Calculated properties

## ordered CaMgAu2Al0.5Ga0.5 [C222]
WC results
formation enthalpy: -0.61 eV per atom

## Ca3AsBr3 [Pm-3m]
PBEsol results
formation enthalpy: -1.89 eV per atom

## VNbC2 [R-3m]
MS2 results
remark: doubtful: it includes the strain energy of another functional's geometry
formation enthalpy: -0.47 eV per atom

## ordered K0.25Na0.25Li0.5BeSb0.5P0.5 [Cm]
r2SCAN results
formation enthalpy: -0.41 eV per atom

## Pb4Br4I3Cl [Cm]
rSCAN results
remark: doubtful: it includes the strain energy of another functional's geometry
formation enthalpy: -1.09 eV per atom

## LiAlSe2 [R-3m]
BEEF-vdW results
formation enthalpy: -1.01 eV per atom

## ordered Mg0.75Zn0.25S [P-43m]
LDA results
formation enthalpy: -1.35 eV per atom

## YNi2GeP [I4mm]
r2SCAN results
formation enthalpy: -0.93 eV per atom

## Cu2PSe4 [I-42m]
SevenNet-l3i5 (machine-learned potential) results
formation enthalpy: -0.13 eV per atom

## La3ZnIn2 [P4/mmm]
SCAN+rVV10 results
formation enthalpy: -0.59 eV per atom

## Sr2Au2AsPO8 [Amm2]
WC results
formation enthalpy: -1.77 eV per atom

## CsMg2Cd2P3 [P4mm]
PBEsol results
formation enthalpy: -0.42 eV per atom